Crystal & Space group & System & Functional & Result \\
\hline
two-layer pseudowollastonite (calcium metasilicate) & - & [001] axis strained uniaxially by +2.4% & PET-MAD-S 1.6+D3(BJ) (machine-learned potential) & elastic strain energy 2.787 meV atom⁻¹; axial stress under uniaxial loading (tensile positive) 2.931 GPa \\
BeZn3Te4 & P-43m & +3% biaxial strain in the (001) plane & MACE-MPA-0 (machine-learned potential) & elastic strain energy 9.587 meV atom⁻¹; average in-plane stress (tensile positive) 1.800 GPa \\
MgHgSn$_2$P$_4$ & I$\bar{4}$ & [001] axis strained uniaxially by -1.6% & DFT (r2SCAN) & elastic strain energy 1.020 meV atom⁻¹; axial stress under uniaxial loading (tensile positive) -0.795 GPa \\
Ga4PAsSb2 & Pmm2 & +1.5% uniaxial strain along [010], other dimensions held & SevenNet-0+D3(BJ) (machine-learned potential) & elastic strain energy 1.424 meV atom⁻¹; axial stress under uniaxial loading (tensile positive) 1.206 GPa \\
CsSnGaF$_6$ & P1 & [001] axis strained uniaxially by -3.6% & SG4 & elastic strain energy 1.785 meV atom⁻¹; axial stress under uniaxial loading (tensile positive) -0.489 GPa \\
Ag$_2$HgCl$_2$Br$_2$ & C2 & +1.12% shear deformation between [001] and [010] & MACE-MPA-0 (machine-learned potential) & elastic strain energy 0.076 meV atom⁻¹; τ 0.065 GPa \\
K$_4$H$_2$ClBr & P2/m & -1.5% (001) biaxial strain & DFT (r2SCAN) & elastic strain energy 1.102 meV atom⁻¹; average in-plane stress (tensile positive) -0.421 GPa \\
wurtzite gallium nitride & - & +1% (11$\bar{2}$0) biaxial strain & BEEF-vdW & elastic strain energy 2.491 meV atom⁻¹; average in-plane stress (tensile positive) 3.489 GPa \\
MgAgAs-type TiPtGe & - & [110] axis strained uniaxially by +0.75% & WC & elastic strain energy 0.450 meV atom⁻¹; axial stress under uniaxial loading (tensile positive) 1.331 GPa \\
magnesium orthovanadate & Cmce & +1% (100) biaxial strain & DFT (PBEsol) & elastic strain energy 1.624 meV atom⁻¹; average in-plane stress (tensile positive) 2.344 GPa \\
ordered Cd$_{0.2}$Zn$_{0.8}$Se & R3m & -0.75% (0001) biaxial strain & r2SCAN+D3(BJ) & elastic strain energy 0.998 meV atom⁻¹; average in-plane stress (tensile positive) -0.922 GPa \\
ordered Ba$_2$Zn$_{0.5}$Cd$_{0.5}$ & Cmmm & -4.5% (001) biaxial strain & PET-OMat-S (machine-learned potential) & elastic strain energy 18.55 meV atom⁻¹; average in-plane stress (tensile positive) -1.533 GPa \\
hafnium germanate & Cmmm & +3% (001) biaxial strain & vdW-DF-cx & elastic strain energy 22.32 meV atom⁻¹; average in-plane stress (tensile positive) 10.61 GPa \\
CdZn$_4$Se$_2$Te$_3$ & R3m & [1$\bar{1}$00] axis strained uniaxially by -1% & r2SCAN+D4 & elastic strain energy 0.526 meV atom⁻¹; axial stress under uniaxial loading (tensile positive) -0.624 GPa \\
lithium orthotantalate & C2/m & -3% (001) biaxial strain & PET-MAD-S 1.6 (machine-learned potential) & elastic strain energy 12.78 meV atom⁻¹; average in-plane stress (tensile positive) -7.842 GPa \\
Fr$_2$AsCl$_5$ & I4mm & +0.75% (001) biaxial strain & DFT (r2SCAN) & elastic strain energy 0.174 meV atom⁻¹; average in-plane stress (tensile positive) 0.101 GPa \\
β-indium monoselenide & P6$_3$/mmc & [1$\bar{1}$00] axis strained uniaxially by +2% & PET-OMat-S+D3(BJ) (machine-learned potential) & elastic strain energy 1.901 meV atom⁻¹; axial stress under uniaxial loading (tensile positive) 1.027 GPa \\
IGZO & R3m & +1% (10$\bar{1}$0) biaxial strain & DFT (r2SCAN) & elastic strain energy 1.705 meV atom⁻¹; average in-plane stress (tensile positive) 2.443 GPa \\
zinc cyanamide & R$\bar{3}$m & -2.4% (11$\bar{2}$0) biaxial strain & DFT (r2SCAN) & elastic strain energy 11.72 meV atom⁻¹; average in-plane stress (tensile positive) -7.444 GPa \\
cadmium cyanamide & R$\bar{3}$m & -0.8% (11$\bar{2}$0) biaxial strain & TM & elastic strain energy 1.030 meV atom⁻¹; average in-plane stress (tensile positive) -1.417 GPa \\
CaIr2SiGe & I4mm & -1% biaxial strain in the (100) plane & PET-OMat-S (machine-learned potential) & elastic strain energy 2.764 meV atom⁻¹; average in-plane stress (tensile positive) -2.550 GPa \\
cubic diamond (carbon) & - & +3.38% shear deformation between [001] and [110] & r2SCAN+D3(BJ)-ATM & elastic strain energy 11.87 meV atom⁻¹; τ 20.02 GPa \\
strontium dialuminate & C2/c & +2% (001) biaxial strain & SCAN+rVV10 & elastic strain energy 6.682 meV atom⁻¹; average in-plane stress (tensile positive) 4.144 GPa \\
BaIrF6 & R-3m & +0.75% biaxial strain in the (11-20) plane & SevenNet-l3i5 (machine-learned potential) & elastic strain energy 0.442 meV atom⁻¹; average in-plane stress (tensile positive) 0.580 GPa \\